We ran rev-vdW-DF2 on AlCl(ads) on (Al,Ni)-terminated NiAl(110) with O preadsorbed at 10.7 nm⁻² (in-plane cell area 0.94 nm²) and found that its closest Al(ads)–Ni(surf) contact is 2.69 angstrom, its shortest Al(adsorbate)–Al(surface) bond length is 2.86 angstrom and its r(Al–Cl) within the adsorbate is 2.09 angstrom.